Calculated properties

According to DFT-HSE06, V(B)-S(N) in zinc-blende BN (charge +1, spin 1/2, about Cs symmetry, nucleus: B with 3 N at 1.53 to 1.55 Å and 1 S at 1.89 Å, 3.08 Å from the atom with the most spin) (remark: may be spin-contaminated; in a test radical the isotropic part was over 25% off the all-electron value) has a ¹¹B isotropic HFCC of -21.8 MHz and an axial part b of the boron-11 hyperfine tensor (where A∥ = a + 2b) of -4.85 MHz.